DFT results

Compound  System  Functional  Remark  Energy relative to the polar orthorhombic Pca2_1 phase [meV per formula unit]
P21/c HfO2 with 6.25% of the cations replaced by Ca and 6.25% by W  fully relaxed, single Hf28Ca2W2O64 SQS  HSE06 on r2SCAN+rVV10 geometries  not checked against measurements  -55.8
aluminum and tungsten co-doped o-HfO2 (Pbcn), dopant contents 6.25% Al and 3.12% W of cation sites  fully relaxed, single Hf29Al2WO64 SQS  HSE06 on r2SCAN+rVV10 geometries  not checked against measurements  -34.4
Si-substituted Hf0.5Zr0.5O2 in the antipolar orthorhombic Pbca structure (6.25% of cation sites) with uncompensated vacancies on 1.56% of the O sublattice  fully relaxed, single Hf15Zr15Si2O63 SQS  r²SCAN  not checked against measurements  31.2
monoclinic HfO2, space group P21/c, doped with europium (18.8% of cation sites) and containing 4.69% compensating oxygen vacancies  fully relaxed, single Hf26Eu6O61 SQS  r2SCAN+rVV10  not checked against measurements; the polar phase is strongly distorted; a more distorted form of the stress-free polar phase is lower  -27.9